Calculated properties

We ran r2SCAN on orthorhombic Pd3Se (Cmcm) and found that its DOS within ~0.4 eV of EF is 0.510 states/eV per atom.

When the (100) surface of monoclinic Sr2Pt2Al3 (C2/m) (t_film = 14.6 Å) is calculated with HSE06, the DOS within ~0.2 eV of EF is 0.419 states/eV per atom.

We ran r2SCAN on a neutral Nb interstitial in NaLiNb2Se4 (P-3m1) (32-atom cell, from the pure elements) and found that its ΔEf is 4.3 eV.

When the (010) surface of orthorhombic Ir2Si (Pnma) (t_film = 6.0 Å) is calculated with PET-MAD-S 1.6 (machine-learned potential), the E_surf is 2.3 J m-2.